Task: estimate the r2SCAN result for the 121Sb Mössbauer spectrum of MnPtSb [F-43m].
Answer: Sb isomer shift δ (vs. InSb) 1.40 mm/s and quadrupole coupling eQV_zz at the Sb site 0.00 mm/s

Task: estimate the r²SCAN+rVV10 result for CoNSr2 [P4/mmm].
Answer: stiffness coefficient c11 105 GPa, stiffness coefficient c12 27.1 GPa, stiffness coefficient c13 5.5 GPa, stiffness coefficient c33 235 GPa, stiffness coefficient c44 10.4 GPa and stiffness coefficient c66 24.5 GPa

Task: estimate the r²SCAN+rVV10 result for Ba2BiMgS5 [Cmc21].
Answer: average volume per atom 26.5 Å^3/atom

Task: estimate the r2SCAN result for IrNb2Ti8 [C2/m].
Answer: largest spin magnetic moment in an atom-centered sphere 0.66 μ_B

Task: estimate the r2SCAN result for Al4AuCoNi2 [R-3m].
Answer: E_f -0.50 eV per atom

Task: estimate the r2SCAN result for Sr2AlSn3 [Cm].
Answer: stiffness coefficient c11 69.9 GPa, stiffness coefficient c12 30.9 GPa, stiffness coefficient c13 18.2 GPa, stiffness coefficient c22 69.7 GPa, stiffness coefficient c23 40.1 GPa and stiffness coefficient c33 48.6 GPa

Task: estimate the r2SCAN result for C15 Os2Th.
Answer: interband ε2 at 0.5 eV 124, interband ε2 at 0.75 eV 92, interband ε2 at 1 eV 80, interband ε2 at 1.25 eV 63, interband ε2 at 1.5 eV 52 and interband ε2 at 2 eV 20

Q: What does r2SCAN give for In2MgPd [Cmcm]?
A: The CIELAB lightness is 84, the a* is 0.00, the CIELAB b* is -2 and the chroma (C*ab) is 2.

Task: estimate the r2SCAN result for F8GdNa2Sr [I-4m2].
Answer: net magnetization 0.50 Bohr magnetons per atom

Q: What does r2SCAN give for Ga3Ir4Sr2Zn [P-4m2]?
A: The average QTAIM atomic volume of Sr is 17.2 Å^3, the average QTAIM atomic volume of Ir is 24.7 Å^3, the average QTAIM atomic volume of Zn is 13.7 Å^3 and the average QTAIM atomic volume of Ga is 14.0 Å^3.

Q: What does r²SCAN+rVV10 give for Ba2AgZrS5 [Cmc21]?
A: The average QTAIM atomic volume of Ag is 20.6 Å^3, the average QTAIM atomic volume of Ba is 25.3 Å^3, the average QTAIM atomic volume of Zr is 12.9 Å^3 and the average QTAIM atomic volume of S is 28.1 Å^3.

Q: What does r2SCAN give for C2CsO6Pb [C2/c]?
A: The average QTAIM atomic volume of Cs is 34.0 Å^3, the average QTAIM atomic volume of Pb is 19.9 Å^3, the average QTAIM atomic volume of C is 3.4 Å^3 and the average QTAIM atomic volume of O is 16.6 Å^3.

Task: estimate the r2SCAN result for Y2Cu2In [Cmmm].
Answer: stiffness coefficient c44 30.4 GPa, stiffness coefficient c55 28.8 GPa and stiffness coefficient c66 51.3 GPa

Task: estimate the r2SCAN result for Al3Cu2FeScZr2 [Amm2].
Answer: E_f -0.40 eV per atom

Q: What does r²SCAN+rVV10 give for C24H31BN9Tl [R3m]?
A: The 6s orbital population per Tl atom (occupied states) is 1.9, the centroid of the occupied Tl 6s PDOS (E_VBM = 0) is -2.48 eV, the 6p orbital population per Tl atom (occupied states) is 0.6, the centroid of the occupied Tl 6p PDOS (E_VBM = 0) is -2.22 eV, the 2p orbital population per B atom (occupied states) is 1.8 and the centroid of the occupied B 2p PDOS (E_VBM = 0) is -4.68 eV.

Q: What does r2SCAN give for Hg2Na3O6Rh [C2/m]?
A: The distance to the convex hull is 59 meV/atom, the cohesive energy (E_coh) is 3.23 eV per atom, the ρ is 7.25 g/cm^3 and the formation energy E_f calculated with spin–orbit coupling (SOC) is -1.006 eV per atom.

Q: What does r2SCAN give for CaGe2F6 [C2/c]?
A: The hole effective mass at 9° from [101] is 1.2 m_e, the hole effective mass at 8° from [10−1] is 3.7 m_e and the b-axis hole effective mass is 15 m_e.

Q: What does r2SCAN give for LiRaS3Y [Cmcm]?
A: The dNN(Li–S) is 2.39 Å, the dNN(Y–S) is 2.72 Å and the dNN(Ra–S) is 3.26 Å.

Task: estimate the r2SCAN result for CoPZr [P63/mmc].
Answer: interband ε2 at 0.5 eV 38, interband ε2 at 0.75 eV 30, interband ε2 at 1 eV 25, interband ε2 at 1.25 eV 24, interband ε2 at 1.5 eV 20 and interband ε2 at 2 eV 14

Q: What does r2SCAN give for Hf4Al2CN [P-3m1]?
A: The orbital-resolved DOS at EF for Hf 5d (eV⁻¹ per Hf atom) is 0.58, the orbital-resolved DOS at EF for Al 3p (eV⁻¹ per Al atom) is 0.16, the orbital-resolved DOS at EF for C 2p (eV⁻¹ per C atom) is 0.048 and the orbital-resolved DOS at EF for N 2p (eV⁻¹ per N atom) is 0.042.

Q: What does r2SCAN give for Au3Mg2Pd3 [Pmmm]?
A: The ⟨q_Bader⟩(Mg) is 1.63 e, the ⟨q_Bader⟩(Pd) is -0.47 e and the ⟨q_Bader⟩(Au) is -0.62 e.

Q: What does HSE06 give for Na2NpPb3Se6 [C2/m]?
A: The computed smallest direct gap is 1.69 eV.

Q: What does r2SCAN give for GaLa3Si3 [Imm2]?
A: The smallest silicon–silicon separation d_min is 2.43 Å, the dNN(Ga–Si) is 2.44 Å and the dNN(La–Si) is 3.17 Å.

Task: estimate the r2SCAN result for Al4Ca2CoGe2 [I4/mmm].
Answer: CIELAB lightness 74, a* -4, CIELAB b* 3 and chroma (C*ab) 6

Task: estimate the r²SCAN + spin-orbit coupling result for F6InNa2Tl [R3].
Answer: spin splitting of the valence band 3 meV, spin splitting ΔCB 4 meV and SOC-induced spin-splitting parameter α (conduction band) 0.14 eV Å

Q: What does r2SCAN give for Cu2Ag7 [I4/mmm]?
A: The ε1 at 633 nm is -15 and the imaginary part of the dielectric function at 633 nm is 1.9.

Q: What does r2SCAN give for corundum-type O3Tl2?
A: The average QTAIM atomic volume of Tl is 16.3 Å^3 and the average QTAIM atomic volume of O is 13.1 Å^3.

Task: estimate the HSE06 result for Ge2Na4S6Sn [C2].
Answer: computed bandgap 2.66 eV
Experiment gives Ge2Na4S6Sn (monoclinic) a band gap of 2.06 eV.

Q: What does r2SCAN give for CuNi2S3 [Fdd2]?
A: The dNN(Ni–S) is 2.18 Å and the dNN(Cu–S) is 2.25 Å.

Task: estimate the r2SCAN result for AlC3Ta4 [P63/mmc].
Answer: average QTAIM atomic volume of Ta 13.1 Å^3, average QTAIM atomic volume of Al 16.4 Å^3 and average QTAIM atomic volume of C 11.0 Å^3

Q: What does r2SCAN give for Ga5Pd3Y2 [Ibam]?
A: The ρ × λ (worst axis) is 29.8 ×10⁻¹⁶ Ω m².

Task: estimate the r²SCAN+rVV10 result for CsErS2 [R-3m].
Answer: 5p orbital population per Cs atom (occupied states) 5.9, centroid of the occupied Cs 5p PDOS (E_VBM = 0) -8.08 eV, 5d orbital population per Er atom (occupied states) 1.8, 3p orbital population per S atom (occupied states) 4.9 and centroid of the occupied S 3p PDOS (E_VBM = 0) -1.46 eV